Crystal & Case & Method & Remark & Result \\
\hline
gaseous RuHF4 & - & PBE0-D3(BJ) & - & Ru-H distance (centre to ligand) 1.555 Å; Ru-F distance (centre to ligand) 1.831 Å; intrinsic atomic orbital charge on the central Ru 1.78 e; Bader charge on the central Ru 2.09 e \\
gaseous SF4Br & name: bromotetrafluorosulfur & ωB97X-D3(BJ) & a species has a lower, rearranged form; the neutral has a lower form & zero-point energy 0.348 eV; lowest harmonic wavenumber 217 cm-1; highest harmonic wavenumber 785 cm-1 \\
C substituting for Si at the (103)[010] symmetric tilt grain boundary in C11b WSi2 & substituting for Si 1.2 Å from the boundary plane, one solute atom per 1.00 nm² & r2SCAN & not checked against measurements; the solute relaxes over 1 Å off that site & segregation energy from a substitutional site in bulk WSi2 (negative if bound) -0.49 eV \\
neutral Co atom interacting with a neutral Hf atom in vacuum & lowest electronic state found, relative to the separated-atom limit & scalar-relativistic Hartree-Fock & not checked against measurements & interaction energy (0.3 Å apart) 10605.7 eV; interaction energy (0.35 Å apart) 7015.2 eV; interaction energy (0.4 Å apart) 4724.9 eV; interaction energy (0.45 Å apart) 3275.2 eV; interaction energy (0.5 Å apart) 2336.3 eV; interaction energy (0.6 Å apart) 1253.1 eV \\
the gas-phase protolysis NbI5 + HCl → NbClI4 + HI & - & PBE0-D3(BJ)//ωB97X-D3(BJ) & the same calculation in ωB97M-V missed its lab check on activation energies & activation enthalpy at 298 K (from separated reactants, singlet path) 9.8 kJ/mol \\
an intermediate of the gas-phase ligand exchange MoF5 + BH3 → MoHF4 + BH2F & doublet, with both the old and the new bonds & PBE0-D3(BJ)//ωB97X-D3(BJ) (ωB97X-V for some structures) & not checked against measurements & enthalpy at 298 K relative to the separated reactants -80.8 kJ/mol \\
hydroxylated monoclinic HfO2(-111), with 2.3 terminal OH and 2.3 bridging OH per nm² & band of the O-H stretch of hydrogen-bonded OH bonded to two Hf (2 modes per cell) at the reacting site before the step O-H* + HfCl4 → O-HfCl3* + HCl, 1.3 nm² cell & r2SCAN+rVV10 & such values missed their lab check in r2SCAN+rVV10; rough for a hydrogen-bonded group & anharmonic wavenumber (Morse estimate) 2814 cm-1 \\
gaseous CuCp(OH) & name: (cyclopentadienyl)(hydroxo)copper & ωB97M-V//ωB97X-D3(BJ) & - & C 2p share of the extra electron's orbital in the rearranged anion 65 %; Cu 3d share of the extra electron's orbital in the rearranged anion 31 %; root-mean-square radius of the extra electron's orbital in the rearranged anion 1.9 Å \\
Si–F bond-breaking reaction in the aqueous acid hydrolysis of Si(OH)2F-F by H3O⁺ & 3 additional explicit water molecules, 1 M etchant, associative mechanism & r2SCAN-D4/SMD//B3LYP-D4 & this method missed its lab check; probably too high, as the hydronium must stay beside the bond & Gibbs energy of the reactant complex relative to the separated reactants (25 °C) 26.2 kJ/mol; Gibbs energy of the first transition state relative to the separated reactants (Si-O forms, 25 °C) 57.3 kJ/mol; Gibbs energy of the first intermediate relative to the separated reactants (adduct, 25 °C) 45.6 kJ/mol; Gibbs energy of the second transition state relative to the separated reactants (2 H transfers, 25 °C) 80.3 kJ/mol; Gibbs energy of the second intermediate relative to the separated reactants (adduct, 25 °C) 49.9 kJ/mol; Gibbs energy of the third transition state relative to the separated reactants (Si-F breaks and H transfer, 25 °C) 78.4 kJ/mol \\
a-In–Ga–Zn–O with cation ratio In:Ga:Zn = 5:1:3 & O atom (bonded to 2 In, 1 Ga and 1 Zn; 2.80 Å from the defect) at an O vacancy (charge 0; the missing O was bonded to 2 In and 1 Zn; nearest metals In at 1.4 Å, In at 2.1 Å, Zn at 2.2 Å, In at 3.2 Å and Zn at 3.3 Å) & HSE06 on r2SCAN geometries & such values missed their lab check; a learned potential made the glass & quadrupole coupling C_Q of ¹⁷O -1.84 MHz \\
parkerite-type Rh3Bi2S2 & crystal structure from r²SCAN, lattice constants ordered c < b < a & HSE06 + Boltzmann transport with a constant relaxation time & the same calculation in r2SCAN missed its lab check on Hall coefficients for a constant mean free path; a component's sign depends on the scattering that is assumed; so anisotropic that a polycrystal's value can lie far from the mean & ordinary weak-field Hall coefficient at 295 K (negative if electron-like) (averaged over directions) 1.85 ×10⁻¹⁰ m³/C \\
gaseous Ni(OH)(acac)⁻ & doublet, anion of: (acetylacetonato)(hydroxo)nickel & ωB97X-D3(BJ) & - & zero-point energy 3.382 eV \\